Computed values

r2SCAN predicts that TaCu2LaBa2O9 (102) (space group P4/mmm, no. 123) has a WF of 5.3 eV.
r2SCAN predicts that the (001) surface of HfZr2 (space group Cmcm) has a WF of 4.3 eV.
r2SCAN predicts that MoYN2 (111) (space group Pnma, no. 62) has a WF of 3.4 eV.
r2SCAN predicts that Ir2LaGe2 (111) (space group P4/nmm, no. 129) has a WF of 4.1 eV.
r2SCAN predicts that Re2N3 (131) (space group Cmcm, no. 63) has a WF of 5.3 eV.
r2SCAN gives FeTcTi2 (221) (space group P4/mmm, no. 123) a WF of 4.0 eV.
r2SCAN predicts that Ru2Na2O7 (010) (space group Ima2, no. 46) has a WF of 5.2 eV.
r²SCAN+rVV10 gives RhEr2Si3 (100) (space group C2221, no. 20) a WF of 4.1 eV.
r2SCAN predicts that the (110) surface of D022 HfGa3 (space group I4/mmm) has a WF of 4.2 eV.
PBEsol predicts that α-dititanium trioxide (11-20) has a WF of 3.8 eV. As measured, Ti2O3 (R-3c) has a work function of 3.9 eV (single crystal, (10-12) face, UHV cleaved).
r2SCAN gives Co3Sc2Si5 (001) (space group C2/c, no. 15) a WF of 4.4 eV.
r2SCAN predicts that the (111) surface of Ti3Ru6AlSi2 (space group Fddd) has a WF of 4.0 eV.